First-principles data

formula	system	functional	remark	thermochemical threshold energy at 0 K [eV]
the gas-phase dissociative ionization e⁻ + (SiF3)2O → SiF3OSiF2⁺ (rearranged) + F + 2 e⁻	parent molecule: hexafluorodisiloxane	r2SCAN-D4//ωB97X-D3(BJ)	not checked against measurements	15.28
gas-phase dissociative ionization e⁻ + Ta(NtBu)F → TaF⁺ + NtBu + 2 e⁻	-	B2GP-PLYP-D3(BJ)//ωB97X-D3(BJ)	not checked against measurements	13.81
the gas-phase dissociative electron attachment e⁻ + Sn(SiH3) → Sn + SiH3⁻	-	PBE0-D3(BJ)//ωB97X-D3(BJ)	not checked against measurements; an atom's spin-orbit lowering may be too small	0.85
gas-phase dissociative ionization e⁻ + MoO2Et → Mo(O)Et⁺ (rearranged) + O + 2 e⁻	-	B2GP-PLYP-D3(BJ)//ωB97X-D3(BJ)	not checked against measurements; a ground state's spin is unsure	14.08
gas-phase dissociative ionization e⁻ + Mg(thd) → Mg + thd⁺ (rearranged) + 2 e⁻	thd: 2,2,6,6-tetramethyl-3,5-heptanedionato	ωB97M-V//ωB97X-D3(BJ)	not checked against measurements	9.21
gas-phase ion-pair formation e⁻ + InMe(CF3) → In(CF3)⁺ + CH3⁻ + e⁻	-	r2SCAN-D4//ωB97X-D3(BJ)	not checked against measurements	8.99
gas-phase negative-ion formation process LiF + e⁻ → F + Li⁻	-	CCSD(T)//ωB97X-D3(BJ)	not checked against measurements	5.29
gas-phase electron-impact dissociative ionization CuHCl + e⁻ → Cl⁺ + CuH + 2e⁻	-	PBE0-D3(BJ)//ωB97X-D3(BJ)	not checked against measurements; the double hybrid and the other functionals disagree	15.52
the gas-phase dissociative ionization e⁻ + ScH3 → ScH2 + H⁺ + 2 e⁻	-	ωB97M-V//ωB97X-D3(BJ)	not checked against measurements	16.44
gas-phase dissociative ionization e⁻ + MoO(OMe) → Mo(OMe) + O⁺ + 2 e⁻	-	B2GP-PLYP-D3(BJ)//ωB97X-D3(BJ)	not checked against measurements	20.61
RuCl₃⁺ formation from gas-phase RuHCl₃ (e⁻ + RuHCl₃ → RuCl₃⁺ + H + 2e⁻)	-	ωB97M-V//ωB97X-D3(BJ)	not checked against measurements; a ground state's spin is unsure	12.03
the gas-phase ion-pair formation e⁻ + GaMe2(CH2Ph) → GaMe(CH2Ph)⁺ + CH3⁻ + e⁻	-	B2GP-PLYP-D3(BJ)//ωB97X-D3(BJ)	not checked against measurements	8.93